Simulation summary

InAlTe₃ (R3m) was studied in HSE12 (remark: doubtful: the result may have an error that comes from the set-up or the analysis), where its N(E) within ~0.4 eV of EF equals 0.167 states/eV per atom.

Within HSE06, Sc3CoAl3Sn2 (P31m) is found to have a N(E) within ~0.4 eV of EF of 0.297 states/eV per atom.

Within r2SCAN, Fe4Pt3CuNi (Cm) is found to have a N(E) within ~0.4 eV of EF of 0.607 states/eV per atom, a spin polarization ratio near the Fermi energy of -53.30 % and a maximum spin magnetic moment on a single atom of 3.126 Bohr magnetons.

SrHf₃As₄ (P6₃/mmc) was studied in PBEsol, where its N(E) within ~0.4 eV of EF equals 0.351 states/eV per atom.

Ti_Mo⁰ in Ti₃MoAl₂ (P-3m1) (periodic cell with 54 atoms) was studied in r2SCAN, where its N(E) within ~0.4 eV of EF equals 0.585 states/eV per atom.

Within rVV10, TaW3S6Se2 (P-6m2) is found to have a N(E) within ~0.4 eV of EF of 0.213 states/eV per atom.

V_Sc⁰ (next to 2 As, 3 Bi and 1 P) in ordered Sc₂P₀.₅As₀.₅Bi (P2/m) (periodic cell with 32 atoms) was studied in r2SCAN, where its N(E) within ~0.4 eV of EF equals 0.316 states/eV per atom.

V_Nb⁰ in Ti₃Ta₄NbC₄ (P3m1) (periodic cell with 48 atoms) was studied in r2SCAN, where its N(E) within ~0.4 eV of EF equals 0.621 states/eV per atom.

Within optB88-vdW, Au_Zn (site 2 of 3) in BaZn₅ (Cmcm) (on 1 of 20 sublattice sites) is found to have a N(E) within ~0.4 eV of EF of 0.418 states/eV per atom.

A neutral Ca vacancy in Ca2AgZn4Ge3 (P-4m2) (30-atom cell) was studied in BEEF-vdW, where its N(E) within ~0.4 eV of EF equals 0.303 states/eV per atom.

Within r2SCAN, Zr_Y (20-fold site) in Y₃Ag₂Al₇ (R-3m) (Zr doping level: 16.7%) is found to have a N(E) within ~0.4 eV of EF of 0.329 states/eV per atom.

Within HSE06, Sc6Ag5Cu (Immm) is found to have a N(E) within ~0.4 eV of EF of 0.573 states/eV per atom.

Ti₄NiAgAl₆ (Imm2) was studied in r²SCAN-L, where its N(E) within ~0.4 eV of EF equals 0.688 states/eV per atom.

Within PBEsol, V_Sc⁰ in ScTiPd₂ (P4/mmm) (periodic cell with 32 atoms) is found to have a N(E) within ~0.4 eV of EF of 1.066 states/eV per atom.

Within HSE06, Hf₄TiV₂N₇ (R3m) (remark: not the ground state; doubtful) is found to have a N(E) within ~0.4 eV of EF of 0.341 states/eV per atom.

Within r2SCAN, Hg_Ga in Mg₃Ga (Pmmn) (on 1 of 8 sublattice sites) is found to have a N(E) within ~0.4 eV of EF of 0.347 states/eV per atom.

Within HSE06, CaAgGe₂ (Pnma) is found to have a N(E) within ~0.4 eV of EF of 0.222 states/eV per atom.

Within PBEsol, Y₈SiSe₃S₄ (R-3m) is found to have a N(E) within ~0.4 eV of EF of 0.363 states/eV per atom.

Within PBEsol, ZrCoZn (P31m) is found to have a N(E) within ~0.4 eV of EF of 0.851 states/eV per atom.

P_C (site 4 of 4) in Ta₄V₃C₇ (R-3m) (P doping level: 14.3%) was studied in r²SCAN+SOC, where its N(E) within ~0.4 eV of EF equals 0.482 states/eV per atom.

Cu₃NiAl₄ (P4/mmm) was studied in r²SCAN+rVV10, where its N(E) within ~0.4 eV of EF equals 0.213 states/eV per atom.

Within r2SCAN, V_Al⁰ (site 2 of 4) in Rh₂Ni₅Al₇ (P2/m) (periodic cell with 28 atoms) is found to have a N(E) within ~0.4 eV of EF of 0.456 states/eV per atom.

Within r²SCAN+rVV10, F substituting for O (4-fold site) in FeCu3O6 (Cmmm) (1 in 18) (remark: not the ground state; doubtful: the cell isn't fully relaxed) is found to have a N(E) within ~0.4 eV of EF of 0.288 states/eV per atom, a spin polarization ratio near the Fermi energy of -43.14 %, a M_tot per cell of 20 Bohr magnetons and a maximum spin magnetic moment on a single atom of 3.966 Bohr magnetons.

Within WC, CaRhN (P4/mmm) is found to have a N(E) within ~0.4 eV of EF of 0.423 states/eV per atom.

A neutral Sc vacancy in Mg2Sc2Au2AgZn (P-4m2) (32-atom cell) was studied in HISS, where its N(E) within ~0.4 eV of EF equals 0.421 states/eV per atom.

Li_Zr in rock salt ZrN (Fm-3m) (Li doping level: 12.5%) was studied in AM05, where its N(E) within ~0.4 eV of EF equals 0.263 states/eV per atom.

Within LDA, LaRuSi₂ (P2₁/m) is found to have a N(E) within ~0.4 eV of EF of 0.440 states/eV per atom.

Ti₂ZnN MAX phase was studied in PBEsol+SOC, where its N(E) within ~0.4 eV of EF equals 0.540 states/eV per atom.

V_O⁰ (next to 2 Bi) in Ba₃FeBi₂O₉ (P-3m1) (periodic cell with 30 atoms) was studied in HSE06, where its N(E) within ~0.4 eV of EF equals 0.074 states/eV per atom, its spin polarization ratio near the Fermi energy equals 24.17 %, its M_tot per cell equals 8.527 Bohr magnetons and its maximum spin magnetic moment on a single atom equals 3.919 Bohr magnetons.

Ti5Re2Mo (Pmm2) was studied in HSEsol, where its N(E) within ~0.4 eV of EF equals 0.808 states/eV per atom and its enthalpy of mixing ΔH_mix from the Pmm2 end members Ti₅Mo₃ and Ti₅Re₃ equals -22.23 meV per atom.

Within LDA, NiIn₂ (Fddd) is found to have a N(E) within ~0.4 eV of EF of 0.457 states/eV per atom.

Ti₄SiC₂S (Amm2) was studied in vdW-DF3-opt2, where its N(E) within ~0.4 eV of EF equals 0.372 states/eV per atom.